According to r²SCAN+U shifted to the HSE06 gap, KCrO2 (space group R-3m) has an onset of direct absorption at 1 per μm of 4.73 eV, a calculated onset above band gap of 0.17 eV, an onset of direct absorption at 10 per μm of 5.00 eV, a direct absorption at 589 nm of 0.00 per μm and an efficiency of an ideal solar cell 0.5 μm thick by direct absorption of 0.0 %.
At the r2SCAN level, GaPd3Ba4 (space group No. 25) shows a resistivity times mean free path along worst axis of 67.4 ×10⁻¹⁶ Ω m².
According to r²SCAN shifted to the HSE06 gap, Y2SrO4 (space group No. 63) has a refractive index at 589 nm (along a) of 1.95, a refractive index at 589 nm (along b) of 1.94 and a refractive index at 589 nm (along c) of 1.90.
At the r2SCAN level, TbMn2 (space group Cmcm) shows a mean Bader charge (Tb) of 1.18 e and a mean Bader charge (Mn) of -0.59 e.
At the r²SCAN + SOC level, Ca7H12Br2 (space group No. 174) shows a valence spin splitting of 8 meV and a conduction spin splitting of 4 meV.
At the r2SCAN level, ScGd3O6 (space group No. 148) shows an electrons per atom (filled shells, O 2p) of 4.9 and a band centre from the valence band top (filled shells, O 2p) of -1.52 eV.
Measurements on IrSe2 (Pnma) find an optical gap of 1.0 eV (300 K, direct, approximate). According to HSE06, IrSe2 (space group No. 62) has a calculated least direct gap of 1.01 eV, a calculated band gap with spin-orbit coupling of 0.68 eV and a calculated least direct gap with spin-orbit coupling of 0.97 eV.
According to r²SCAN+rVV10 shifted to the HSE06 gap, K4BrCl3 (space group No. 65) has an onset of direct absorption at 1 per μm of 6.19 eV, a calculated onset above band gap of 0.10 eV, an onset of direct absorption at 10 per μm of 7.03 eV, a direct absorption at 589 nm of 0.00 per μm and an efficiency of an ideal solar cell 0.5 μm thick by direct absorption of 0.0 %.